Simulation summary

Formula; System; Theory; Remark; Result
low-density a-InGaZnO4 (ρ = 4.75 g/cm³); "In atom (bonded to 4 O and 1 H; to 5 O without the defect; 1.97 Å from the defect) at an O vacancy holding two H (charge +2; as one H on metal and a hydroxyl; the missing O was bonded to 2 In and 1 Ga; nearest metals Ga at 1.7 Å, In at 2.0 Å, In at 2.4 Å, Ga at 3.3 Å and Zn at 3.8 Å)"; LAK on r2SCAN geometries; "such values missed their lab check, which had only other elements; a learned potential made the glass"; quadrupole coupling C_Q of ¹¹⁵In -81 MHz
bare Mo(110); "C atom (bonded to H and 2 C, and to Mo of the surface; C-C 1.43 to 1.45 Å, C-surface Mo 2.53 Å; one of 3 alike) of intact adsorbed benzaldehyde, coverage 0.89 per nm²"; PBEsol ΔSCF on r2SCAN+rVV10 geometries; its lab check passed, but had no case like this; core-level C 1s binding energy (from the Fermi level, calibrated to one measured line) 284.72 eV